Calculated properties

DFT-LDA gives tetragonal LuTiGa (P4/nmm) a calculated energy band gap of 0.00 eV.
HSE06 hybrid DFT gives orthorhombic NiGe (Pnma) (-3% biaxial strain in the (001) plane) a calculated energy band gap of 0.00 eV.